When Ag2InAlSe4 (I-4) is calculated with the RPA on formation and cohesion (on r2SCAN's orbitals) (remark: from fcc In), the ΔE_f^RPA is -0.637 eV per atom.